Simulation summary

formula; symmetry; case; method; remark; smallest-magnitude principal value of the ⁷³Ge hyperfine tensor [MHz]; intermediate-magnitude principal value of the ⁷³Ge hyperfine tensor [MHz]; principal component of A(⁷³Ge) with the largest absolute value [MHz]
α-quartz SiO2; P3_221; Hf_Si–Ge_Si center, charge -1, spin 1/2, about C1 symmetry, nucleus: Ge with 4 O at 1.79 to 1.96 Å, part of the defect and with the most spin; hybrid DFT (HSE06); "a lower, rearranged state exists; the isotropic part lacks core polarization"; -767; -769; -818
alpha-Al2O3; R-3c; Hf_Al–Ge_Al center, charge -1, spin 1/2, about C3 symmetry, nucleus: Ge with 3 O at 2.01 Å, part of the defect and with the most spin; hybrid DFT (HSE06); the isotropic part lacks core polarization; -137; -137; -229